Computed values

- vacuum-separated Hf<sub>0.5</sub>Zr<sub>0.5</sub>O<sub>2</sub> (111) slab containing 3 cation layers and constructed from the monoclinic structure (space group P21/c), alternating Hf and Zr planes, bare surfaces: one-shot HSE06 on r2SCAN+rVV10 orbitals and geometries (remark: not checked against measurements; the k-mesh can miss a band edge) ionization energy averaged over both surfaces 7.83 eV, average electron affinity (EA) of the top and bottom surfaces 2.31 eV, calculated bandgap (counting any surface states) 5.51 eV
- a free-standing (111) film of 5 cation layers cut from polar orthorhombic (Pca21) ZrO2, polar axis c, with 2 × (O replaced by 2 F) on each face per 46 Å² cell: r2SCAN+rVV10 (remark: the same calculation in HSE06 missed its lab check; it may have no barrier to the lower form; only metastable; the k-mesh can miss a band edge) IP (bulk VBM, P⁺ surface) 8.25 eV, ionisation energy from the bulk band edge (polarisation's negative face) 9.55 eV
- a free-standing (010) film of 4 cation layers cut from polar orthorhombic (Pmn21) HfO2, indexed on a 3.4 × 5.1 × 3.8 Å cell, bare: r2SCAN+rVV10 (remark: the same calculation in HSE06 missed its lab check; the k-mesh can miss a band edge) IE from the bulk valence band edge (two-face mean) 8.41 eV